Task: estimate the revPBE result for Sr2HfTiO6 (space group Pmm2, No. 25) (+2.25% [100] uniaxial strain, lateral dimensions fixed).
Answer: electron effective mass 1.48 m₀